First-principles data

Na3Mn4Te6 [C2/m] was studied in DFT-r2SCAN, where its magnetic moment equals 0.00 μB/atom.
Within r2SCAN+U, Y2Mn6O9 [C2/m] is found to have a magnetic moment of 0.00 μB/atom.
Within DFT-r2SCAN, CaMnC [P42/nnm] is found to have a magnetic moment of 0.00 μB/atom.
HoAuPb [F-43m] was studied in vdW-DF3-opt2 (remark: 4f moments left out), where its magnetic moment equals 0.00 μB/atom.